{"formula": "tetragonal LiY(CO3)2", "sg": "I-42d", "xc": "DFT (r2SCAN)", "ΔE_f [eV atom⁻¹]": -2.3}
{"formula": "Ca4Sb2S", "sg": "I-42d", "case": "(100) surface", "xc": "r²SCAN+rVV10", "specific surface energy [J m⁻²]": 0.7}
{"formula": "tetragonal PrCu4Al8", "sg": "I4/mmm", "xc": "DFT (r2SCAN)", "volume per atom [Å^3/atom]": 15}
{"formula": "monoclinic Y5SiTe5", "sg": "C2/m", "xc": "r²SCAN+rVV10", "ΔE_f [eV atom⁻¹]": -1.6}
{"formula": "ZnSnNb2O8", "sg": "P2", "xc": "DFT (r2SCAN)", "ΔE_f [eV atom⁻¹]": -2.4}
{"formula": "orthorhombic GdNiO3 (gadolinium nickelate)", "sg": "Pnma", "case": "(010)-oriented surface, slab: large", "xc": "RPBE", "RPBE ΔE_ads(*Cl) [eV]": -1.04}
{"formula": "Sr4CaO5", "sg": "I4/m", "case": "neutral Ca vacancy, Ca-rich", "xc": "DFT (r2SCAN)", "formation energy [eV]": 8.5}
{"formula": "triclinic Bi11In20RuSe48", "sg": "P1", "xc": "r²SCAN+rVV10", "ΔE_f [eV atom⁻¹]": -0.5}